Simulation summary

crystal & case & theory & remark & quadrupole coupling C_Q of ¹⁷O [MHz] \\
\hline
InGaZnO$_4$ in the amorphous state & O atom (bonded to 1 In, 1 Ga and 2 Zn; to 2 In and 2 Zn without the defect; 3.63 Å from the defect) at an O vacancy (charge 0; the missing O was bonded to 2 In, 1 Ga and 1 Zn; nearest metals In at 2.1 Å, Zn at 2.2 Å, In at 2.3 Å, Ga at 2.4 Å and Zn at 3.3 Å) & LAK on r2SCAN geometries & such values missed their lab check; a learned potential made the glass & -1.52 \\